DFT results

Crystal & Symmetry & Case & Functional & Remark & Result \\
\hline
orthorhombic TiSi$_2$ & Fddd, orthorhombic & substitutional Ni on the Ti site, axes labelled so that c > b > a & RPBE + defect scattering theory & not checked against measurements & orientationally averaged specific residual resistivity (dilute limit) 40.3 μΩ cm per at.% \\
MoSi2 & I4/mmm & off-center B on Mo's site & r2SCAN + defect scattering theory & not checked against measurements; only the initial slope, as a whole at.% may add far less & orientationally averaged specific residual resistivity (dilute limit) 147 μΩ cm per at.%; dilute-limit defect resistivity per at.% for current along a 170 μΩ cm per at.%; specific residual resistivity along the c axis (dilute limit) 100 μΩ cm per at.% \\